Simulation summary

We ran r2SCAN+D3(BJ)-ATM on VGaMg2P4 in I-4, no. 82 (remark: doubtful: the gap is so narrow that the bands may be inverted) and found that its electron effective mass m* is 0.42 m_0.
We ran GLLB-SC on ZrWO5 in Pm (remark: doubtful) and found that its electron effective mass m* is 0.84 m_0.
When 2H-gallium arsenide (at 0.5 GPa) is calculated with PBE (remark: doubtful: the gap is so narrow that the bands may be inverted), the electron effective mass m* is 0.02 m_0. Measurements on GaAs (phase not stated) at ambient pressure find an electron mass of 0.067 m_e (isotropic).
When willemite-II silicon nitride in I-43d, no. 220 (-1.2% [111] uniaxial strain) is calculated with PBE (remark: doubtful), the electron effective mass m* is 0.77 m_0. In experiments on Si3N4 (amorphous), the electron mass is 0.5 m_e (film, approximate value).
We ran r2SCAN+rVV10 on demicheleite-(Cl) (bismuth sulfochloride) in Pnma, no. 62 (-4.5% [010] uniaxial strain, lateral dimensions fixed) and found that its electron effective mass m* is 0.72 m_0.
When LuF3 in P-3c1 is calculated with PBEsol (remark: doubtful), the electron effective mass m* is 0.90 m_0.
When Cd2Cl3Br in P3m1, no. 156 is calculated with GLLB-SC, the electron effective mass m* is 0.40 m_0.
When 15R-SiC in R3m (+1.5% biaxial strain in the (0001) plane, other dimensions held) is calculated with PBEsol, the electron effective mass m* is 0.35 m_0. In experiments on unstrained SiC (15R, R3m), the electron mass is 1 m_e.
We ran PBE on Ta2ScLuO8 in P2, no. 3 ((001) in-plane biaxial strain of -2.25%, no out-of-plane cell relaxation) and found that its electron effective mass m* is 1.43 m_0.
We ran LDA on nickel dioxide in R-3m, no. 166 ((0001) in-plane biaxial strain of +2.4%, no out-of-plane cell relaxation) and found that its electron effective mass m* is 0.97 m_0.
When Al3In2N5 in R3m, no. 160 ((0001) in-plane biaxial strain of +2%, no out-of-plane cell relaxation) is calculated with LDA, the electron effective mass m* is 0.16 m_0.
When AgScBr4 in P2/m, no. 10 (-2.4% [001] uniaxial strain) is calculated with PBE+D3(BJ) (remark: doubtful), the electron effective mass m* is 1.54 m_0.
When AlGa5N6 in Cm, no. 8 (-3.6% [010] uniaxial strain, lateral dimensions fixed) is calculated with revPBE+D3(BJ), the electron effective mass m* is 0.21 m_0.
When YSc2AlN4 in Cm (+1.5% biaxial strain in the (100) plane, other dimensions held) is calculated with PBEsol, the electron effective mass m* is 0.26 m_0.
We ran PBEsol on Hf2BiNaO6 in I-42m, no. 121 and found that its electron effective mass m* is 0.46 m_0.
We ran PBEsol on BaSrTi2O6 in Pm (at 3 GPa) and found that its electron effective mass m* is 0.60 m_0.
When RbSnBr3 in Pm-3m (+1% biaxial strain in the (111) plane) is calculated with r2SCAN, the electron effective mass m* is 0.12 m_0.
We ran PBE on Sn3BaO4 in Cm, no. 8 and found that its electron effective mass m* is 0.51 m_0.
We ran GLLB-SC on Cd2ZnMg3S3Se3 in Cm, no. 8 (-1.5% [010] uniaxial strain) and found that its electron effective mass m* is 0.21 m_0.
When AlGaInP3 in Cm, no. 8 is calculated with r2SCAN, the electron effective mass m* is 0.37 m_0.
When PbCs2GeI6 in P4/mmm, no. 123 is calculated with LDA, the electron effective mass m* is 0.16 m_0.
We ran PBEsol on HgZn7SeTe7 in Pm and found that its electron effective mass m* is 0.07 m_0.
We ran PBEsol on SnSi3O8 in P2/m, no. 10 (+0.8% (001) biaxial strain) and found that its electron effective mass m* is 0.39 m_0.
When indium phosphide (+1% [111] uniaxial strain) is calculated with PBEsol, the electron effective mass m* is 0.04 m_0. As measured, unstrained InP (zincblende, F-43m) has an electron mass of 0.077 m_e (300 K).
When HZO in Pc, no. 7 (constrained to the HfTiO4 lattice) is calculated with PBE, the electron effective mass m* is 0.81 m_0.
We ran PBE on SrPbZr2O6 in I-42m (+3% biaxial strain in the (001) plane, other dimensions held) (remark: doubtful) and found that its electron effective mass m* is 0.50 m_0.
When tin(IV) bromide in P2_1/c, no. 14 (+2.25% [010]/[001] shear strain) is calculated with r2SCAN+D3(BJ), the electron effective mass m* is 0.73 m_0.
When Mg3NCl3 in Pm-3m is calculated with PBEsol, the electron effective mass m* is 0.24 m_0.
When Ga4In4SSe7 in Pm, no. 6 is calculated with PBE+D3(BJ), the electron effective mass m* is 0.09 m_0.
We ran PBEsol on ScIn3Cd2O8 in R-3m, no. 166 and found that its electron effective mass m* is 0.21 m_0.
We ran PBE on NbTaO5 in Pmm2, no. 25 (+2% (001) biaxial strain) and found that its electron effective mass m* is 0.56 m_0.
When berlinite-type gallium phosphate (-0.75% (0001) biaxial strain) is calculated with PBE (remark: doubtful: the differences between the cells may be largely numerical noise or rounding), the electron effective mass m* is 0.51 m_0.